Calculated properties

Crystal; Space group; Case; Functional; ²⁷Al C_Q [MHz]; Spin density integrated over the atom's Voronoi cell [electrons]
wurtzite AlN; P63mc; Li on Al's site next to Zn on Al's site, charge 0, spin 3/2, about Cs symmetry, nucleus: Al with 4 N at 1.86 to 1.89 Å, 3.82 Å from the atom with the most spin, mean of 2 alike; PBEsol on HSE06 geometries; 2.24; 0.004